Calculated properties

DFT (r2SCAN) run on Ni₅Cu₂Zn₆(211) surface in I-43m, non-spin-polarized finished: surface energy = 1.7 J/m^2
r2SCAN+rVV10 run on Li₃In₃SiTe₄Se₄(011) surface in P2 finished: surface energy = 0.5 J/m^2